{"formula": "In5Ga3As8", "sg": "P3m1", "case": "neutral As vacancy (next to 4 In), 32-atom cell", "xc": "r2SCAN+rVV10", "remark": "doubtful", "net spin magnetic moment per cell [μB]": 0.335, "maximum site-projected spin moment [μB]": 0.025}
{"formula": "thortveitite-type indium disilicate", "case": "tungsten incorporated on the silicon sublattice, 1/6 substitution", "xc": "DFT (PBEsol)", "remark": "doubtful: the moment doesn't fit the electron count, so bands are partly filled on this k-mesh", "net spin magnetic moment per cell [μB]": 1.333, "maximum site-projected spin moment [μB]": 0.457}